Calculated properties

We ran B3LYP-D4/C-PCM with no outer waters on the [PbCl2(H2O)] species in an aqueous medium (trigonal pyramidal, S = 0) and found that its bond length from Pb to Cl is 2.661 Å and its bond length from Pb to water is 2.533 Å.